Calculated properties

1. zinc(II) selenide (ZnSe), complex of Li at the Zn position and a Se vacancy defect (Li$_{\mathrm{Zn}}$–Vac$_{\mathrm{Se}}$), charge state +1, C_3v symmetry: PBEsol at r²SCAN's lattice (remark: the structure may be metastable in r2SCAN) ⟨d(Li–Se)⟩ (defect Li, 3 neighbors, 64-site cell, 1 k-point) 2.423 Å